Calculated properties

We ran hybrid DFT (HSE06) on Hf-site Sc complexed with a H interstitial in m-HfO$_2$ (charge +1, spin 1/2, about C1 symmetry, nucleus: Hf with 7 O at 2.02 to 2.26 Å, 2.15 Å from the atom with the most spin) (remark: the isotropic part lacks core polarization) and found that its A$_{iso}$(¹⁷⁷Hf) is -19.5 MHz and its dipolar ¹⁷⁷Hf hyperfine coupling constant T (A∥ = a$_{iso}$ + 2T) is -0.74 MHz.

We ran rev-vdW-DF2 on WO2F adsorbed on Si-terminated tetragonal WSi2(112) precovered with 4.8 O per nm² (1.24 nm² cell) (remark: the surface itself rearranges) and found that its net adsorbate charge (Bader partitioning of the electron density) is -1.58 e, its adsorption-induced work function change is 0.31 eV and its highest harmonic wavenumber of the adsorbate is 709 cm⁻¹.

We ran hybrid DFT (HSE06) on Zr-site Ir in monoclinic ZrO$_2$ (P2$_1$/c, no. 14) (charge +1, spin 1, about C1 symmetry, nucleus: O with 1 Ir at 2.05 Å and 3 Zr at 2.22 to 2.52 Å, 2.05 Å from the atom with the most spin) (remark: the ground state is unsure) and found that its p-projected spin magnetization within the atom's PAW sphere is 0.046 electrons.

When the band of the C-C stretch of CH3 bonded to C (mixed with the skeletal bend at C bonded to three C and Hf; one mode per cell) at the reacting site after the step O-H* + Hf(MeCp)2Me(OMe) → O-Hf(MeCp)2(OMe)* + CH4 on low-cristobalite SiO$_2$(101) (single-silanol coverage: 4.9 nm⁻²) (1.6 nm² cell) is calculated with rev-vdW-DF2 (remark: the product may have lower forms), the ⟨d⟩ of the stretching bonds is 1.495 angstrom.

When the reaction Ru(EtCp)(dmpd)* + O* → Ru(CH3C(CH2)CHC(CH2)CH2)(EtCp)* + OH* on Ru(10-15) precovered with 5.9 O per nm² (1.69 nm² cell, dmpd: 2,4-dimethylpentadienyl) is calculated with optB88-vdW//rev-vdW-DF2 (remark: the same calculation in rev-vdW-DF2 missed its lab check on clean surfaces' barriers; the layer rearranges into a higher form than its reference, and a lower one may exist; the barrier may be far too high, as the path may not begin at the reactant's lowest pose; the search may have missed a lower arrangement of the layer), the activation barrier with respect to the separately adsorbed reactants is 2.52 eV.

We ran HSE06 on r²SCAN+rVV10 geometries on a free-standing Hf$_{0.5}$Zr$_{0.5}$O$_2$ slab (parent phase: polar orthorhombic Pca21, orientation: (101), cation layers: 8) (polar axis c, Hf and Zr in alternate planes, with 3 × (O replaced by NH) on each face per 37 Å² cell) (remark: not checked against measurements; the bare film is only metastable; it may have no barrier to the lower form; sensitive to the arrangement of H; only metastable) and found that its ΔIP vs. bare film (bulk VBM reference, mean of both surfaces) is -0.87 eV.

We ran r²SCAN+rVV10 on SiMe4 adsorbed on bare Pd(111) (coverage 0.95 per nm², intact) and found that its shortest H-Pd bond length between adsorbate and surface is 2.13 angstrom and its largest Δr(C–H) upon adsorption is 0.019 angstrom.

We ran DD-r²SCAN on antisite Si on the C sublattice complexed with a H interstitial in 4H-SiC (in its lowest form at each charge) (remark: not checked against measurements) and found that its relaxation volume of the defect with charge +1, electron chemical potential at the VBM is 15.8 Å^3, its charge-state +1 relaxation volume, Fermi level pinned to the conduction band edge is 16.3 Å^3, its sensitivity of the defect formation energy to biaxial tensile strain in the (001) plane, charge state +1, electron chemical potential at the VBM is -439 meV/%, its dE_f/dε for uniaxial stress ∥ [100] (ε > 0 in tension, q = +1, E$_F$ = E$_{VBM}$, min. over orientations) is -178 meV/% and its formation energy change per unit tensile strain under [100] uniaxial stress, highest value over orientations, q = +1, E$_F$ at the valence band maximum is -174 meV/%.

When layered hexagonal AlN alloyed with Fe (8.33% of the cation sublattice), flat layers imposed (stress-free, one quasi-random Al44Fe4N48 cell) is calculated with DFT (r2SCAN) (remark: not checked against measurements), the cell parameter a is 3.305 angstrom and the lattice constant c is 4.164 angstrom.

We ran DFT-PBEsol on the band of the Si-O stretch of OH bonded to Si (mixed with the bend of OH bonded to Si; motion of the slab's own bonds; 5 modes per cell) at the reacting site after the step O-H* + HfCl4 → O-HfCl3* + HCl on Si(111), with one OH on each top Si atom (1.2 nm² cell) (remark: an idealized termination; the product may have lower forms) and found that its intensity-weighted band centre (harmonic) is 800 cm⁻¹.

We ran r²SCAN+rVV10 on the reaction GaH(g) → GaH* (adsorption of a growth species) on H-covered AlN(0001) surface (H on three top atoms in four, 1.00 nm² cell) (remark: not checked against measurements) and found that its adsorbate binding energy E$_b$ (negative if bound) is -2.95 eV.

We ran HSE06 ΔSCF on r²SCAN geometries on antisite Ga on the As sublattice complexed with As-site N in zinc-blende GaAs (F$\bar{4}$3m, no. 216) (charge -2, atom: As with 4 Ga at 2.42 to 2.57 Å, 3.9 Å from the defect) (remark: such values missed their lab check; one k-point can split like atoms by about 0.3 eV) and found that its As 3d core-level shift relative to the perfect crystal is -0.63 eV.

When a single V adatom on θ-TaN(0001), with a full layer of NH in the places of the next N is calculated with transition-state theory on rev-vdW-DF2 (remark: the same calculation in r2SCAN+rVV10 missed its lab check on barriers; an idealized termination), the adatom hop rate per path along the easy diffusion direction at 25 °C is 7.4e-17 s⁻¹, the adatom hop rate per path along the easy diffusion direction at 100 °C is 5.4e-11 s⁻¹, the adatom hop rate per path along the easy diffusion direction at 250 °C is 0.00026 s⁻¹ and the adatom hop rate per path along the easy diffusion direction at 400 °C is 1.3 s⁻¹.

We ran B3LYP-D4/C-PCM on Si–Si bond rupture in aqueous medium with HF as the etching species (silicon represented by the cluster Si(OH)$_3$–SiH$_2$F) (3 further explicit waters, etchant at 1 mol/L, associative path) (remark: this method missed its lab check) and found that its increase in Gibbs energy at 25 °C across the pair of points setting the barrier in ωB97M-V is 87.1 kJ mol⁻¹.

We ran HSE06 band edges on the r²SCAN+rVV10 line-up on a shorted capacitor of tetragonal (P4mm) PbTiO3 (001) between RuO2-ended SrRuO3(001) electrodes (17 cation planes thick, ending in PbO, cubic perovskite SrRuO3 strained to fit the film, abrupt single-domain model, with Ca in place of all the outermost cations at its top interface, polarized toward the top interface) (remark: this method missed its lab check; sensitive to spin; a band edge is near the Fermi level in r2SCAN+rVV10, so carriers may spill into the film) and found that its Φ$_n$ (P pointing away from the interface) is 1.77 eV, its electron injection barrier at the electrode to which the polarization points is 0.47 eV, its hole barrier Φ$_h$ at the interface with negative bound polarization charge is 1.09 eV and its Schottky barrier for holes Φ$_{Bp}$ (P toward the contact) is 2.39 eV.

When a Br atom (bonded to Si of the surface) of reacted HBr (split into Br (on Si) and H (on N)) on bare β-Si$_3$N$_4$ (10$\bar{1}$0) surface (coverage 0.76 per nm²) is calculated with r²SCAN+rVV10 (remark: other products may be lower), the adsorbate–substrate bond distance d(Br–Si) is 2.21 angstrom and the z coordinate relative to the highest non-hydrogen atom of the slab without adsorbate is 2.6 angstrom.